According to WC, ordered In$_{0.25}$Ga$_{0.75}$As (space group Cm, No. 8) (remark: doubtful: it includes the strain energy of another functional's geometry) has a formation energy of -0.25 eV/atom.
At the GGA-PBEsol level, Bi3 Cl12 Y1 (space group Im$\bar{3}$m, No. 229) shows a volume of 38.0 Å³/atom.
According to GGA-PBEsol, the (11-20) surface of CdHgTe2 (space group P3m1) (9.2 Å film) has a surface energy of 0.19 J/m2.
At the r²SCAN level, V$_{In}$[0] (site 2 of 2) in Ga1 In2 Sb3 (space group P3m1, No. 156) (24 atoms per supercell) shows a density of states within about 0.4 eV of the Fermi level of 0.380 states/eV per atom.
At the GGA-PBEsol level, the (001) surface of elemental iron (space group Fm$\bar{3}$m, No. 225) (thickness t = 3.4 Å) (remark: doubtful) shows a surface energy of 3.67 J/m2. As measured, Fe (phase not stated) has a mean surface energy of 1.95 J/m² (crystal-vapour).
According to GGA-PBEsol, the (0001) surface of Fe2O3 (space group R-3c) (8.8 Å film) (remark: doubtful) has a surface energy of 1.45 J/m2. In experiments on Fe2O3 (haematite, R-3c), the mean surface energy is 1.357 J/m² (surface free energy in vacuo).
According to GGA-PBEsol, Ba1 Cu2 O2 (space group I4$_1$/amd, No. 141) has a highest zone-centre vibration of the computed cell of 611.7 cm⁻¹.
At the LDA level, a two-dimensional crystal of zirconium(IV) telluride (space group P$\bar{3}$m1, No. 164) (1L) shows a cleavage energy of 0.31 J/m2.